{"formula": "H interstitial near the o-Hf₀.₅Zr₀.₅O₂(100)/a-Al₂O₃ interface", "case": "depth of 3.6 Å in amorphous Al₂O₃ from interface 1, 1 O neighbor(s) in charge state +1, 2 Al neighbor(s) in charge state -1", "xc": "TASK", "remark": "one site in one model; a metastable level in HSE06; includes a wider rearrangement of the stack; the same calculation in HSE06 missed its lab check", "transition level above valence band of orthorhombic Hf0.5Zr0.5O2 (+1/0) [eV]": 5.14}